We ran r2SCAN meta-GGA on OsRu3Zr2Si2 [#224] and found that its net magnetic moment μ is 0.0 μB/atom.
We ran r2SCAN+U on Al5Be4Cu3O16 [#2] (remark: the magnetic order is undecided) and found that its net magnetic moment μ is 0.1 μB/atom.
When Se10O19 [#26] is calculated with r2SCAN+rVV10, the net magnetic moment μ is 0.0 μB/atom.
We ran r2SCAN+U on ZnNi12O16H10F4 [#12] (remark: the magnetic order is undecided) and found that its net magnetic moment μ is 0.2 μB/atom.